Simulation summary

| formula | space group | case | theory | remark | result |
|---|---|---|---|---|---|
| wurtzite GaN | P63mc | Mn on Ga's site next to interstitial Li, charge +1, spin 2, about C1 symmetry, nucleus: Ga with 4 N at 1.93 to 1.96 Å, 3.01 Å from the atom with the most spin | HSE06 | the sign means little, as η is near 1 | C_Q(⁶⁹Ga) -7.48 MHz; nuclear quadrupole coupling asymmetry η 0.93 |
| low quartz (SiO₂) | - | arsenic–aluminum defect pair (As(Si)–Al(Si)), net magnetization 1 μB (q = +1), 0 μB (q = 0) | HSE06 | such energies were too low in their lab check | vertical PL energy, conduction band electron captured by the defect at q = +1 6.08 eV; optical ionization energy (vertical) for hole detrapping from charge +1 1.74 eV |
| step MoO₂Br₂* + Zn* → MoO₂Br* + ZnBr* on Mo(110) with a preadsorbed Zn coverage of 14.3 nm⁻² | - | lateral cell area: 1.12 nm² | r2SCAN+rVV10//rev-vdW-DF2 | the same calculation in rev-vdW-DF2 missed its lab check on clean surfaces' barriers; the clean surface's value is doubtful; the top lies below the separated reactants or products | difference in gas-referenced transition-state energy between the covered and clean surfaces (covered − clean) 3.49 eV |
| beta-Ga₂O₃ | - | titanium–lithium defect pair (Ti(Ga)–Li(Ga)), charge +1, spin 1, on the Ga site with 4 O at a mean 1.84 Å and the Ga site with 6 O at a mean 2.00 Å, about C1 symmetry, nucleus: Li with 4 O at 1.84 to 1.95 Å, part of the defect, 1.93 Å from the atom with the most spin | HSE06 | - | smallest-magnitude principal value of the ⁷Li hyperfine tensor -0.62 MHz; intermediate-magnitude principal component of the ⁷Li HFC tensor -2.80 MHz; ⁷Li principal hyperfine coupling constant of largest magnitude -5.32 MHz |
| unsupported (1̄11) nanosheet comprising 6 cationic layers of m-HfO₂ (P21/c) | - | clean film with 2 Sc on the Hf sublattice and 1 O vacancy per cell (A = 44 Å²), Sc in the second-outermost cation layer | r2SCAN on r2SCAN+rVV10 geometries | the same calculation in r2SCAN+rVV10 missed its lab check; includes a move of the O vacancy to the surface | dopant segregation energy referenced to the mid-film site, negative when segregation is favored -0.316 eV per Sc |
| amorphous Ga-Zn-O with Ga:Zn = 5:1 | - | O atom (bonded to 3 Ga; 2.55 Å from the defect) at interstitial H (charge -1; as H on metal; nearest metals Ga at 1.7 Å, Ga at 1.8 Å, Ga at 2.8 Å, Ga at 3.0 Å and Ga at 3.6 Å) | HSE06 on r2SCAN geometries | such values missed their lab check; a learned potential made the glass; usually not the lowest form at this charge; includes a lasting rearrangement of the glass | oxygen-17 quadrupolar coupling C_Q 4.87 MHz |
| SrZrO₃ in the perovskite structure with 1 Zn and 2 La substituting for Zr and Sr, respectively, per 8 f.u. | - | lowest-energy config. found, stress = 0, SG P1, pseudocubic a ≤ b ≤ c | r2SCAN+rVV10 | not checked against measurements | lattice parameter a 4.082 angstrom; b-axis length 4.090 angstrom; c lattice parameter 4.091 angstrom; cell volume per formula unit 68.30 Å³; mean angle subtended at a shared anion by adjacent octahedral cations 153.5 °; maximum deviation from 90° of the angles between lattice vectors 0.7 ° |
| As₂Se₃ with an amorphous structure | - | reaction As-As + H2 → As-H + H-As of one molecule with one As-As bond, at one typical 2.54 Å bond, attacked As bonded to 2 Se and 1 As, leaving As bonded to 2 Se and 1 As at 86° and 96° to the bond | PBE0-D3(BJ) on r2SCAN+rVV10 geometries | a learned potential made the glass | calculated band gap at Γ of the host cell before the molecule is added 2.58 eV; calculated Γ-point band gap of the supercell in the pre-reaction complex 2.56 eV; calculated band gap E_g at Γ for the transition structure 2.40 eV; calculated E_g (supercell, Γ, product state) 2.62 eV |
| Zn_Hf near the a-HfO₂/a-InGa₃Zn₂O₈ interface | - | distance to interface 1 = 1.0 Å, in a-HfO₂, O coordination number 5 | TASK | one site in one model; shallow levels aren't counted | thermodynamically stable charge state with E_F at the valence band maximum of amorphous InGa₃Zn₂O₈ 1 e; stable defect charge for the Fermi level at the bottom of the conduction band of amorphous InGa₃Zn₂O₈ -2 e |
| Al₂SbAs | P4̄m2, #115 | zirconium-on-aluminum substitution (Zr(Al)), ordered alloy | DD-RSH-CAM | spin-orbit coupling matters here, and is left out; less sure for a partly filled d or f shell; this method missed its lab check | transition level ε(+/0) measured from the VBM 0.97 eV; transition level ε(+/0) measured down from the CBM 0.46 eV |
| chromium at the coincidence-lattice interface between Mo(110) and the Si-terminated (111) face of cubic 3C-SiC | - | substitutional at the Mo site under greatest compression, 0.84 nm² per solute, 6:5 supercell matching, rotation 19.5°, in-plane strain in SiC of 2.3% and 0.2% | r²SCAN | not checked against measurements; an idealized interface, with no sites tried inside the SiC | segregation energy relative to a substitutional site in bulk Mo (negative = favorable segregation) -0.06 eV |
| baddeleyite-type HfO₂ | - | lithium–nitrogen defect pair (Liᵢ–N(O)), charge +1, spin 1/2, on the O site with 3 Hf at a mean 2.08 Å, about C1 symmetry, nucleus: O with 3 Hf at 2.03 to 2.16 Å, 2.86 Å from the atom with the most spin | DD-PBE0 on HSE06 geometries | this charge is never the stable one | ¹⁷O isotropic hyperfine coupling constant -7.84 MHz; electron–nuclear dipolar coupling constant T for ¹⁷O (A∥ = A_iso + 2T) -3.97 MHz; e²qQ/h for ¹⁷O 0.85 MHz; N↑ − N↓ in the atom's Voronoi cell 0.022 electrons |
| the aqueous cleavage of the In-O bond of InF2(H2O)-OIn(OH)2(H2O) (a cluster model of In2O3) by H2O2 (keeping its O-O bond) | - | 3 further explicit waters, etchant at 1 mol/L, a path on which the metal first binds the new group | ωB97M-V/SMD//B3LYP-D4 | this method missed its lab check; a structure keeps a stray imaginary mode; the metal has fewer neighbors than in many solids, so may react far more easily than its film; the metal may hold too few waters; ωB97M-V's barriers on metals are below measured ones; forms with a further bridge, which can be much lower, were left out | effective activation Gibbs energy at 25 °C (maximum rise above the lowest preceding minimum, reactants included) 46.1 kJ mol⁻¹; log10 of the pseudo-first-order Eyring rate constant per bond in s⁻¹ at 25 °C and 1 mol/L etchant 4.7 |
| B- and P-doped silica glass with B:P:Si = 3:2:14 (simulated as Si₂₈B₆P₄O₇₅) | - | reaction P=O + H2 → P(H)-OH of one molecule with one P=O bond, r(P=O) = 1.45 Å, one bond chosen for a low product energy, attacked PO_4, double-bonded OP_1 | PBE0-D3(BJ) on r2SCAN+rVV10 geometries | not checked against measurements; the glass is a bond-switching model | pre-reaction complex (PRC) formation energy from the free gas molecule and the empty glass host 0.33 eV |
| bare Al(111) | - | surface Al atom (bonded to 9 Al, and to O of the adsorbate; level with the adsorbate-free surface's top heavy atom; one of 2 alike) beside reacted NO (split into N (on Al) and O (on Al)), coverage 0.91 per nm² | r2SCAN on r2SCAN+rVV10 geometries | other products may be lower | ground-state partial charge on Al from Bader analysis 0.64 e; Bader charge of Al with the core hole (hole charge included) -0.56 e |
| a-Al₂O₃ (7.2 F/nm²) | - | C atom (bonded to 3 H and Si; one of 3 alike) of intact adsorbed SiHMe3, adsorbed at an areal density of 0.90/nm² | HSE06 ΔSCF on r2SCAN+rVV10 geometries | its lab check passed, but had no case like this; one small patch, and a learned potential made the glass; the surface is metastable, as it has a lower form | C 1s BE (vs. E_vac of the adsorbate-free surface, one-point calibration to experiment) 290.36 eV |
| hydroxylated MgO(111), with 13.1 bridging OH per nm² | - | N atom (bonded to 2 C and Hf) of intact adsorbed Hf(NMe2)4, coverage 1.09 per nm² | HSE06 ΔSCF on r2SCAN+rVV10 geometries | not checked against measurements | N 1s core-level shift with respect to N bound to 2 C and Hf in gas-phase Hf(NMe2)4 -2.57 eV |
| reaction Al(acac)(CH3)* → Al(CH3)* + acac* on Al/Cu-terminated θ-CuAl2(101) | - | acac: acetylacetonate | harmonic transition-state theory on RPBE//rev-vdW-DF2 | a much lower path may exist; DFT didn't follow the whole path | log10 k_fwd (s⁻¹) at 200 °C 4.8; log10 k_fwd (s⁻¹) at 300 °C 6.6; log10 k_fwd (s⁻¹) at 400 °C 7.9; 300 °C reverse rate constant per site at unit coverages, log10(k/s⁻¹) 5.6 |
| a Ge vacancy near the interface of SiO2 on Si0.5Ge0.5(001) strained to Si | - | 2.1 Å into the Si0.5Ge0.5 from interface 1, at a site bonded to 2 Ge + 2 Si, Fermi level at the VBM of Si0.5Ge0.5, against Ge | HISS | one site in one model; the defect moves or rebonds away from this site; its rebonding leaves an atom further out short of a bond; not checked against measurements | E_f (q = -2) 3.49 eV |
| polar orthorhombic (Pca21) Hf₀.₅Zr₀.₅O₂ with Ca on 6.25% of the cation sites and compensating vacancies on 3.12% of the O sites | - | on a (111) polar-phase template at +2% epitaxial strain, in its own energetically favored orientation, one Hf₁₅Zr₁₅Ca₂O₆₂ quasirandom configuration | r²SCAN | not checked against measurements | relative energy with respect to the ferroelectric Pca2_1 film 0.0 meV per formula unit |
| aqueous half-reaction [Cu(H₂P₂O₇)(H₂O)₅] + e⁻ ⇌ [Cu(H₂P₂O₇)(H₂O)₂]⁻ + 3 H₂O | - | ligand, in any protonation state: pyrophosphate | ωB97M-V/C-PCM//B3LYP-D4 with no outer waters and a literature proton hydration energy | the same calculation in ωB97M-V/SMD missed its lab check | standard half-cell reduction potential versus SHE 0.48 V |
| 4H-SiC | P63mc | B on C's site next to Mg on Si's site, 4H polytype, charge 0, spin 1/2, on the hexagonal site of Si and the quasi-cubic site of C, about C1 symmetry, nucleus: Si with 4 C at 1.86 to 1.88 Å, 1.86 Å from the atom with the most spin | HSE06 | this charge is never the stable one; the isotropic part lacks core polarization | ²⁹Si principal hyperfine coupling constant (smallest in magnitude) 24.0 MHz; ²⁹Si principal hyperfine coupling constant (intermediate in magnitude) 24.5 MHz; largest-magnitude principal component of A(²⁹Si) 25.9 MHz |
| AlCl adlayer on Al-terminated NiAl(100) | - | lateral cell area: 1.0 nm² | optB88-vdW//rev-vdW-DF2 | not checked against measurements | E_ads per adsorbate at 8.0 nm⁻² (average, negative = bound) -2.11 eV; E_ads per adsorbate at 9.0 nm⁻² (average, negative = bound) -2.04 eV; E_ads per adsorbate at 10.0 nm⁻² (average, negative = bound) -1.87 eV |
| monoclinic ZrO₂(1̄11) hydroxylated to 4.5 bridged OH groups/nm² | - | Ta atom (in Cl4Ta; bonded to 4 Cl, and to 2 O of the surface) of the adsorbed product of the step O-H* + TaCl5 → O-TaCl4* + HCl, adsorbed at an areal density of 0.75/nm² | PBEsol ΔSCF on r2SCAN+rVV10 geometries | not checked against measurements; the product may have lower forms; less sure for a transition metal in a compound | Ta 4f7/2 CLS relative to Ta coordinated to 5 Cl in an isolated TaCl₅ molecule -2.83 eV |
| initially bare Ge(100), with buckled dimers (p(2×2)), then modified (added Cl: 12.5 per nm²) | - | recoil ejection of GeCl2 from the surface, kick along the outward normal to the group GeCl2 as a whole, which has 2 Ge-Ge bonds to the surface and whose Ge lies 1.46 Å below the highest atom, 1.28 nm² cell at 0 K, one trajectory after a recoil of 3.313 eV | r2SCAN molecular dynamics | - | restoring force on GeCl₂ at 386.46 fs 0.11 eV/Å; restoring force on GeCl₂ at 493.64 fs 0.06 eV/Å; restoring force on GeCl₂ at 605.27 fs 0.04 eV/Å |
| reactant complex of the gas-phase abstraction Cu(P(CH3)3)(acac) + CH3 → Cu(P(CH2)(CH3)2)(acac) + CH4 | - | doublet; acac: acetylacetonate | PW6B95-D3(BJ)//ωB97X-D3(BJ) | not checked against measurements | enthalpy relative to the separated reactants at 298 K -64.4 kJ mol⁻¹ |
| clean Cu(100) | - | ordered monolayer of the amine C6H7N (R-NH2 → RNH2*, R = phenyl), surface density 4.51 molecules per nm², 2 in each cell | r2SCAN+rVV10 on rev-vdW-DF2 geometries | not checked against measurements; not every molecule is bonded to the surface | SAM formation energy per molecule vs the unfunctionalized surface and gas-phase precursor (negative if exothermic) -1.04 eV |
| gaseous SbH2(SiH3) | - | name: dihydrido(silyl)antimony | binary-encounter-Bethe (BEB) theory on G0W0 levels//ωB97X-D3(BJ) | not checked against measurements | ⟨σ_ion v⟩ for Maxwellian electrons at kT_e = 2 eV 4.8e-16 m³/s; ⟨σ_ion v⟩ for Maxwellian electrons at kT_e = 3 eV 3.6e-15 m³/s; ⟨σ_ion v⟩ for Maxwellian electrons at kT_e = 5 eV 2.1e-14 m³/s; ⟨σ_ion v⟩ for Maxwellian electrons at kT_e = 10 eV 9.4e-14 m³/s |
| amorphous Ga-Zn-O with Ga:Zn = 2:1 | - | Zn atom (neighbours O at 1.94, 1.94, 1.99 and 2.03 Å; nearest metal Ga at 2.93 Å), no defects, quench #3 | LAK ΔSCF on r2SCAN geometries | not checked against measurements; a learned potential made the glass | E_B(Zn 2p) − ⟨E_B(Zn 2p, defect-free film)⟩ -0.33 eV |
| c-BN | - | manganese-on-boron substitution (Mn(B)), charge +1, spin 1/2, about D2d symmetry, nucleus: B with 4 N at 1.56 to 1.57 Å, 3.62 Å from the atom with the most spin, mean of 4 alike | DD-PBE0 on HSE06 geometries | - | isotropic ¹¹B hyperfine coupling constant 0.14 MHz; A_dip(¹¹B) (A∥ = A_iso + 2A_dip) 0.58 MHz; C_Q(¹¹B) -0.12 MHz; N↑ − N↓ in the atom's Voronoi cell 0.000 electrons |
| Si₀.₅Ge₀.₅(100)-(2×1):H with one H per dimer atom | - | N atom (in NH2; bonded to 2 H, and to Si of the surface) of reacted NH (turned into NH2 (with H from the slab, on Si)), adsorbed at an areal density of 0.82/nm² | r2SCAN on r2SCAN+rVV10 geometries | one random arrangement of the alloy; other products may be lower | ground-state partial charge on N from Bader analysis -1.63 e; Bader charge of N with the core hole (hole charge included) -1.38 e; change in adsorbate Bader electron population from the ground state to the core-hole state (overestimates electron transfer) 0.24 |
| cubic BP | - | lanthanum-on-boron substitution (La(B)), q = +1, S = 1/2, La relaxed off-site, no electron-phonon scattering, defect density 1e20 cm⁻³ | r2SCAN + T-matrix and Boltzmann transport | this method missed its lab check on dopants that give free carriers; leaves out scattering by the defect's spin or reorientation; rough, as its electronic state depends on the k-points; rough, as an atom is too loosely held to be harmonic | κ_L (300 K, defect mass perturbation only) 131 W/mK; lattice thermal conductivity at room temperature with defect scattering from force-constant changes only 127 W/mK |